Calculated properties

When the MoO2Cl2/Mo(110) adsorption system is calculated with rev-vdW-DF2 (remark: this method missed its lab check), the adsorption energy (negative if bound) is -4.99 eV and the formation energy (against Mo(s), HCl(g), H2O(g) and H2(g)) is -5.50 eV.
We ran HSE06-D3//r²SCAN+rVV10 on Mo(NMe2)4 adsorbed on α-cristobalite SiO2(101) with 2.4 OSiMe3 and 2.4 OH per nm² (undissociated, 0.61 molecules/nm²) (remark: not checked against measurements; one of several forms of this termination) and found that its adsorption energy (negative if bound) is -0.71 eV.